According to PBEsol, a 2D sheet of BiSbTe<sub>3</sub> (both in-plane lattice constants changed by +3.2%) (remark: without LO-TO splitting) has an ω<sub>max</sub>(Γ) of 156 1/cm.
At the MACE-MPA-0 (machine-learned potential) level, Hf<sub>2</sub>AlC MAX phase in P6<sub>3</sub>/mmc (remark: without LO-TO splitting) shows an ω<sub>max</sub>(Γ) of 461 1/cm.